bare RuAl(110) surface, ordered monolayer of the carboxylic acid C7H5F9O2 (R-COOH → RCOO* + ½ H2, R = 1H,1H,2H,2H-perfluorohexyl), 2.66 molecules/nm², 1 per cell by r2SCAN+rVV10 on rev-vdW-DF2 geometries (remark: not checked against measurements; r2SCAN+rVV10's magnetism here may be an artefact) -> monolayer formation energy per molecule from the uncoated substrate and the vapor (negative values favorable) -1.72 eV, bare-surface work function Φ_0 4.81 eV
bare TiN(100) surface, ordered monolayer of the phosphonic acid C12H24F3O3P (R-PO(OH)2 → RPO3H* + ½ H2, R = 12,12,12-trifluorododecyl), 4.48 molecules/nm², 2 per cell by r2SCAN+rVV10 on rev-vdW-DF2 geometries (remark: not checked against measurements) -> monolayer formation energy per molecule from the uncoated substrate and the vapor (negative values favorable) -4.40 eV, bare-surface work function Φ_0 2.78 eV
bare Au(111), ordered monolayer of the alcohol C4H10O (R-OH → RO* + ½ H2, R = butyl), 3.92 molecules per nm², 2 per cell by BEEF-vdW on rev-vdW-DF2 geometries (remark: not checked against measurements; without the herringbone reconstruction) -> monolayer formation energy per molecule from the uncoated substrate and the vapor (negative values favorable) 0.96 eV, bare-surface work function Φ_0 5.39 eV
pristine Rh(111), ordered monolayer of the thiol C10H5F17S (R-SH → RS* + ½ H2, R = 1H,1H,2H,2H-perfluorodecyl), 2.3 molecules/nm², 1 per cell by r2SCAN+rVV10 on rev-vdW-DF2 geometries (remark: not checked against measurements) -> monolayer formation energy per molecule from the uncoated substrate and the vapor (negative values favorable) -2.98 eV, bare-surface work function Φ_0 5.24 eV
bare θ-TaN(0001), ending in Ta, ordered monolayer of the amine C12H27N (R-NH2 → RNH2*, R = dodecyl), 4.48 molecules per nm², 1 per cell by BEEF-vdW on rev-vdW-DF2 geometries (remark: not checked against measurements; the uncoated surface has a lower, rebuilt form) -> monolayer formation energy per molecule from the uncoated substrate and the vapor (negative values favorable) -1.57 eV
hydroxylated α-Al2O3(0001) surface with 15.3 bridging OH groups per nm², ordered monolayer of the silanetriol C11H27NO3Si (O-H* + R-Si(OH)3 → O-Si(OH)2R* + H2O, R = 11-aminoundecyl), 5.11 molecules/nm², 1 per cell by optB88-vdW on rev-vdW-DF2 geometries (remark: not checked against measurements; the silanes aren't cross-linked) -> monolayer formation energy per molecule from the uncoated substrate and the vapor (negative values favorable) -1.36 eV
bare GaN(10-10) surface, ordered monolayer of C6H6O (R-OH → RO* + H*, R = phenyl, H* on a surface anion), 4.06 molecules/nm², 2 per cell by r2SCAN+rVV10 on rev-vdW-DF2 geometries (remark: not checked against measurements) -> monolayer formation energy per molecule from the uncoated substrate and the vapor (negative values favorable) -3.14 eV
pristine anatase TiO2(101), ordered monolayer of the carboxylic acid C13H23F3O2 (R-COOH → RCOO* + H*, R = 12,12,12-trifluorododecyl, H* on a surface anion), 2.58 molecules/nm², 1 per cell by optB88-vdW on rev-vdW-DF2 geometries (remark: not checked against measurements) -> monolayer formation energy per molecule from the uncoated substrate and the vapor (negative values favorable) -2.78 eV
pristine Ni(111), ordered monolayer of the thiol C10H5F17S (R-SH → RS* + ½ H2, R = 1H,1H,2H,2H-perfluorodecyl), 2.4 molecules/nm², 1 per cell by BEEF-vdW on rev-vdW-DF2 geometries (remark: not checked against measurements) -> monolayer formation energy per molecule from the uncoated substrate and the vapor (negative values favorable) -2.09 eV, bare-surface work function Φ_0 5.27 eV
pristine Nb(110), ordered monolayer of the carboxylic acid C9H18O2 (R-COOH → RCOO* + ½ H2, R = octyl), 3.72 molecules/nm², 2 per cell by rev-vdW-DF2 (remark: not checked against measurements; a carboxylate has bent over, and binds through its carbon too) -> monolayer formation energy per molecule from the uncoated substrate and the vapor (negative values favorable) -3.85 eV, ΔE_rxn per unit area (vs uncoated surface + gas, negative if exothermic) -14.3 eV/nm²
bare NiAl(110) surface, ordered monolayer of the phosphonic acid C6H7O3P (R-PO(OH)2 → RPO3H* + ½ H2, R = phenyl), 4.33 molecules/nm², 2 per cell by BEEF-vdW on rev-vdW-DF2 geometries (remark: not checked against measurements) -> monolayer formation energy per molecule from the uncoated substrate and the vapor (negative values favorable) -2.07 eV, bare-surface work function Φ_0 4.89 eV
pristine Pt(111), ordered monolayer of the alcohol C8H18O (R-OH → RO* + ½ H2, R = octyl), 3.75 molecules/nm², 1 per cell by optB88-vdW on rev-vdW-DF2 geometries (remark: not checked against measurements) -> monolayer formation energy per molecule from the uncoated substrate and the vapor (negative values favorable) -0.57 eV
pristine Ta(110), ordered monolayer of the alkyne C12H5F17 (R-C≡CH → RCC* + ½ H2, R = 1H,1H,2H,2H-perfluorodecyl), 3.72 molecules/nm², 2 per cell by BEEF-vdW on rev-vdW-DF2 geometries (remark: not checked against measurements) -> monolayer formation energy per molecule from the uncoated substrate and the vapor (negative values favorable) -4.38 eV, bare-surface work function Φ_0 5.01 eV
bare wurtzite ZnO(10-10), ordered monolayer of the phosphonic acid C10H6F17O3P (R-PO(OH)2 → RPO3H* + H*, R = 1H,1H,2H,2H-perfluorodecyl, H* on a surface anion), 2.98 molecules per nm², 1 per cell by BEEF-vdW on rev-vdW-DF2 geometries (remark: not checked against measurements) -> monolayer formation energy per molecule from the uncoated substrate and the vapor (negative values favorable) -3.83 eV
bare Cu(110), ordered monolayer of the phosphonic acid C18H39O3P (R-PO(OH)2 → RPO3H* + ½ H2, R = octadecyl), 4.46 molecules per nm², 2 per cell by optB88-vdW on rev-vdW-DF2 geometries (remark: not checked against measurements; a thicker slab binds a little more weakly) -> monolayer formation energy per molecule from the uncoated substrate and the vapor (negative values favorable) -4.21 eV
bare rutile SnO2(110), ordered monolayer of the carboxylic acid C8H8O2 (R-COOH → RCOO* + H*, R = benzyl, H* on a surface anion), 4.66 molecules per nm², 2 per cell by r2SCAN+rVV10 on rev-vdW-DF2 geometries (remark: not checked against measurements; sensitive to the slab's thickness; not every molecule is bonded to the surface; protons moved, so the layer isn't quite the equation's product) -> monolayer formation energy per molecule from the uncoated substrate and the vapor (negative values favorable) -2.41 eV
bare Ir(111), ordered monolayer of the phosphonic acid C11H23O3P (R-PO(OH)2 → RPO3H* + ½ H2, R = undec-10-enyl), 3.93 molecules per nm², 1 per cell by optB88-vdW on rev-vdW-DF2 geometries (remark: not checked against measurements; a thicker slab probably binds a little more strongly) -> monolayer formation energy per molecule from the uncoated substrate and the vapor (negative values favorable) -2.53 eV
(-111) face of bare monoclinic ZrO2, ordered monolayer of the thiol C11H24OS (R-SH → RS* + H*, R = 11-hydroxyundecyl, H* on a surface anion), 2.25 molecules/nm², 1 per cell by rev-vdW-DF2 (remark: not checked against measurements) -> monolayer formation energy per molecule from the uncoated substrate and the vapor (negative values favorable) -2.35 eV, ΔE_rxn per unit area (vs uncoated surface + gas, negative if exothermic) -5.3 eV/nm²
pristine Ru(0001), ordered monolayer of C6H6O (R-OH → RO* + ½ H2, R = phenyl), 4.54 molecules/nm², 2 per cell by BEEF-vdW on rev-vdW-DF2 geometries (remark: not checked against measurements) -> monolayer formation energy per molecule from the uncoated substrate and the vapor (negative values favorable) -0.39 eV, bare-surface work function Φ_0 5.23 eV
bare RuO2(110) surface, ordered monolayer of the thiol C6H6S (R-SH → RS* + H*, R = phenyl, H* on a surface anion), 2.55 molecules/nm², 1 per cell by rev-vdW-DF2 (remark: not checked against measurements; r2SCAN+rVV10's magnetism here may be an artefact; without spin, though the layer may be magnetic) -> monolayer formation energy per molecule from the uncoated substrate and the vapor (negative values favorable) -2.56 eV, ΔE_rxn per unit area (vs uncoated surface + gas, negative if exothermic) -6.5 eV/nm²
pristine Re(0001), ordered monolayer of the thiol C6H6S (R-SH → RS* + ½ H2, R = phenyl), 3.81 molecules/nm², 2 per cell by rev-vdW-DF2 (remark: not checked against measurements; a ring has leant over, and binds through its carbons) -> monolayer formation energy per molecule from the uncoated substrate and the vapor (negative values favorable) -2.51 eV, ΔE_rxn per unit area (vs uncoated surface + gas, negative if exothermic) -9.6 eV/nm²
bare Co(0001), ordered monolayer of the carboxylic acid C13H10O2 (R-COOH → RCOO* + ½ H2, R = biphenyl-4-yl), 3.81 molecules per nm², 2 per cell by rev-vdW-DF2 (remark: not checked against measurements) -> monolayer formation energy per molecule from the uncoated substrate and the vapor (negative values favorable) -1.68 eV, ΔE_rxn per unit area (vs uncoated surface + gas, negative if exothermic) -6.4 eV/nm², bare-surface work function Φ_0 5.23 eV
bare Cu2O(111) surface, ordered monolayer of the carboxylic acid C12H25NO2 (R-COOH → RCOO* + H*, R = 11-aminoundecyl, H* on a surface anion), 4.84 molecules/nm², 3 per cell by optB88-vdW on rev-vdW-DF2 geometries (remark: not checked against measurements; a non-stoichiometric surface may be more stable; not every molecule is bonded to the surface; protons moved, so the layer isn't quite the equation's product; includes a rearrangement of the surface) -> monolayer formation energy per molecule from the uncoated substrate and the vapor (negative values favorable) -2.73 eV
bare MgO(100) surface, ordered monolayer of the alcohol C8H18O (R-OH → RO* + H*, R = octyl, H* on a surface anion), 4.55 molecules/nm², 2 per cell by BEEF-vdW on rev-vdW-DF2 geometries (remark: not checked against measurements; protons moved, so the layer isn't quite the equation's product) -> monolayer formation energy per molecule from the uncoated substrate and the vapor (negative values favorable) -1.04 eV